Task: estimate the DFT-r2SCAN result for Ag1 Mg2 Sr1 (Cmcm, #63).
Answer: intrinsic resistivity at 300 K 16.0 μΩ-cm

Q: What does DFT-r2SCAN give for Zr3In (Pm-3m)?
A: The intrinsic resistivity at 300 K is 35.0 μΩ-cm.

Q: What does DFT-r2SCAN give for Nb4 Ni1 P1 (P4/mcc, #124)?
A: The intrinsic resistivity at 300 K is 72.0 μΩ-cm.

Task: estimate the DFT-PBEsol result for Co3 Pt5 (P4/mmm, #123).
Answer: intrinsic resistivity at 300 K 4.5 μΩ-cm

Q: What does DFT-r2SCAN give for Ba1 Ni2 Si1 (Pmmn, #59)?
A: The intrinsic resistivity at 300 K is 18.0 μΩ-cm.

Task: estimate the DFT-r2SCAN result for Al3 Ca1 Pd2 (P6/mmm, #191).
Answer: intrinsic resistivity at 300 K 20.0 μΩ-cm

Task: estimate the DFT-PBEsol result for CoPd2 (I4/mmm).
Answer: intrinsic resistivity at 300 K 3.1 μΩ-cm

Q: What does DFT-r2SCAN give for Dy1 Pt1 Si1 (Pnma, #62)?
A: The intrinsic resistivity at 300 K is 35.0 μΩ-cm.

Q: What does DFT-PBEsol give for L12 CrPt₃ (Pm-3m, #221)?
A: The intrinsic resistivity at 300 K is 29.0 μΩ-cm.

Task: estimate the DFT-r2SCAN result for NbVP (Pnma).
Answer: intrinsic resistivity at 300 K 37.0 μΩ-cm

Task: estimate the DFT-r2SCAN result for MnP-type PdSi (Pnma, #62).
Answer: intrinsic resistivity at 300 K 15.0 μΩ-cm
In the lab, it shows a resistivity of 20 μΩ cm.

Task: estimate the DFT-r2SCAN result for Ge3 Pr1 Rh1 (I4mm, #107).
Answer: intrinsic resistivity at 300 K 27.0 μΩ-cm

Task: estimate the DFT-r2SCAN result for N2 Ru1 (Pnnm, #58).
Answer: intrinsic resistivity at 300 K 32.0 μΩ-cm

Q: What does PBEsol+SOC give for hexagonal TaSi₂?
A: The intrinsic resistivity at 300 K is 33.0 μΩ-cm.
In experiments on it, the resistivity is 46 μΩ cm.

Q: What does PBEsol+SOC give for HfTa3C4 (Pm-3m)?
A: The intrinsic resistivity at 300 K is 16.0 μΩ-cm.

Task: estimate the DFT-r2SCAN result for Pd3 Te2 (Cmcm, #63).
Answer: intrinsic resistivity at 300 K 38.0 μΩ-cm